Computed values

LDA gives tetragonal MnV5Cr2 (I4/mmm) (on the lattice of TiV5Cr2) a net spin moment of 0.00 Bohr magnetons per atom.